monoclinic Ag<sub>2</sub>N<sub>2</sub>C<sub>2</sub>SO (Pm, #6)
functional: r2SCAN+D3(BJ)
average distance between each S atom and its closest neighbour: 1.587 Å

monoclinic Ir<sub>8</sub>Fe<sub>3</sub> (C2/m, #12), (100)-oriented surface, 8.1 Å thick
functional: r2SCAN meta-GGA
magnetic moment: 1.0 Bohr magnetons per atom

hexagonal RhLa<sub>2</sub>Si<sub>3</sub> (P6/mmm, #191)
functional: r2SCAN-L
electronic DOS in a window of about ±0.4 eV centered on the Fermi energy: 0.462 states/eV per atom

hexagonal TiHfN<sub>2</sub> (P6<sub>3</sub>/mmc, #194), (11-20)-oriented surface, 7.7 Å thick
functional: mBEEF
remark: doubtful: it includes the strain energy of another functional's geometry
surface energy γ: 2.6 J m⁻²

TaMo3Se7Cl (P1), middle pair
functional: optB88-vdW
electronic DOS in a window of about ±0.4 eV centered on the Fermi energy: 0.501 states/eV per atom

rhombohedral HgAsP (R3m, #160), (11-20)-oriented surface, 10.2 Å thick
functional: HISS
theoretical lowest direct band-gap energy E<sub>dir</sub>: 0.561 eV

tetragonal Nb<sub>5</sub>Ta<sub>2</sub> (I4/mmm, #139), neutral Nb vacancy (V<sub>Nb</sub>) (site 3 of 3), simulation box of 35 atoms
functional: GAM
electronic DOS in a window of about ±0.4 eV centered on the Fermi energy: 1.381 states/eV per atom

rock-salt InAs (Fm-3m), (110) surface, 8.0 Å film
functional: DFT (PBEsol)
work function φ: 4.8 eV
observed: InAs (F-43m): work function = 4.9 eV (single crystal, (110) face, n-type)

PuZn2 (Fd-3m)
functional: DFT (PBEsol)
magnetic moment: 1.8 Bohr magnetons per atom

cubic AlRuMnTi (F-43m, #216), (110)-oriented surface, 6.3 Å thick
functional: WC
electronic DOS in a window of about ±0.2 eV centered on the Fermi energy: 0.888 states/eV per atom
spin polarisation of the electronic states near the Fermi level: -21.46 %
maximum local spin moment: 3.226 μB

rhombohedral Ni<sub>4</sub>Pt<sub>2</sub>Co (R3m, #160), (11-20)-oriented surface, 5.2 Å thick
functional: DFT (PBEsol)
electronic DOS in a window of about ±0.2 eV centered on the Fermi energy: 1.650 states/eV per atom
spin polarisation of the electronic states near the Fermi level: -74.25 %
maximum local spin moment: 2.003 μB

Cs3K2LiBi2 (R-3m)
functional: r2SCAN meta-GGA
bulk elastic modulus: 11 GPa

orthorhombic Ni<sub>2</sub>Pt<sub>3</sub>Co<sub>3</sub> (Immm, #71), (100)-oriented surface, 9.1 Å thick
functional: HSE06 hybrid DFT
remark: doubtful: the cells may be in different spin or electronic states, so their differences needn't come from the stated change
magnetic moment: 1.2 Bohr magnetons per atom

orthorhombic Ag<sub>2</sub>ScMgF<sub>7</sub> (Imm2, #44), Br at the F position (Br<sub>F</sub>) (site 1 of 6), substitution level 1/28
functional: r2SCAN meta-GGA
energy of substitution: 2.6 eV

cubic Sn<sub>2</sub>Ir (Fm-3m, #225), (311)-oriented surface, 9.6 Å thick
functional: WC
electronic DOS in a window of about ±0.2 eV centered on the Fermi energy: 0.625 states/eV per atom

orthorhombic Sn<sub>4</sub>PdPtCa<sub>2</sub> (Amm2, #38), neutral Pt vacancy (V<sub>Pt</sub>), simulation box of 32 atoms
functional: MS-PBEl
electronic DOS in a window of about ±0.4 eV centered on the Fermi energy: 0.362 states/eV per atom

trigonal MoBaSbO<sub>6</sub> (P312, #149)
functional: r2SCAN+D3(BJ)-ATM
formation enthalpy: -2.2 eV/atom

tetragonal AgSr<sub>2</sub> (I4/mcm, #140), (101)-oriented surface, 10.5 Å thick
functional: r2SCAN+SOC
electronic DOS in a window of about ±0.2 eV centered on the Fermi energy: 0.869 states/eV per atom

monoclinic Pt<sub>2</sub>Ta<sub>2</sub>SiGe (Pm, #6)
functional: HSE06 hybrid DFT
electronic DOS in a window of about ±0.4 eV centered on the Fermi energy: 0.253 states/eV per atom
modulus of rigidity (Hill average): 90.05 GPa
Hill Young's modulus E<sub>H</sub>: 236.3 GPa
ΔE<sub>mix</sub> vs. P21/m TaPtGe and P21/m TaPtSi: 8.106 meV atom⁻¹
VRH Poisson's ratio: 0.312
longitudinal sound speed in the polycrystalline material: 4.681 km s⁻¹

orthorhombic BiAlO<sub>4</sub> (Cmmm, #65), (100)-oriented surface, 9.7 Å thick
functional: vdW-DF3-opt2
theoretical electronic band gap: 0.0 eV

rhombohedral Sn<sub>2</sub>Ca (R-3m, #166)
functional: rVV10
electronic DOS in a window of about ±0.4 eV centered on the Fermi energy: 0.220 states/eV per atom

Ba5Nb4O15 (P-3m1)
functional: HSE06 hybrid DFT
lattice constant a: 5.792 Å
c: 11.81 Å
observed: a = 5.788, c = 11.778 Å (5H)

hexagonal TiB<sub>2</sub>, O at the B position (O<sub>B</sub>), substitution level 1/16
functional: SevenNet-l3i5 (machine-learned potential)
energy of substitution: 2.1 eV

cubic AlIrTiMg (F-43m, #216)
functional: PET-OMAD-S (machine-learned potential)
formation enthalpy: -0.6 eV/atom

SrNiTeO6 (P312), (11-20) surface, 10.0 Å film
functional: DFT (PBEsol)
remark: doubtful: the gap is so narrow that the bands may be crossed or inverted
theoretical lowest direct band-gap energy E<sub>dir</sub>: 0.095 eV

Ta2WMo (P4/mmm), (110) surface, 9.1 Å film
functional: DFT (PBEsol)
surface energy γ: 3.1 J m⁻²

chalcopyrite MgSiP<sub>2</sub> (I-42d, #122), Nb at the Si position (Nb<sub>Si</sub>), substitution level 1/10
functional: DFT-LDA
remark: doubtful: it includes the strain energy of another functional's geometry
energy of substitution: 1.3 eV

monoclinic VMoSe<sub>2</sub>Te<sub>2</sub> (Pm, #6), sheet, N = 3 layers
functional: r2SCAN meta-GGA
remark: doubtful
work function φ: 5.6 eV

rhombohedral VInCGe (R3m, #160)
functional: DFT-LDA
theoretical electronic band gap: 0.0 eV

orthorhombic In<sub>3</sub>Ir<sub>5</sub> (Cmmm, #65)
functional: DFT (PBEsol)
bulk elastic modulus: 233 GPa

rhombohedral Bi<sub>2</sub>Se<sub>2</sub>Te (R3m, #160), sheet, N = 3 layers
functional: PBEsol+D3
remark: doubtful
valence band maximum below the vacuum level: 4.7 eV

monoclinic HgMg<sub>5</sub>O<sub>6</sub> (C2/m, #12)
functional: rev-vdW-DF2
theoretical electronic band gap: 1.6 eV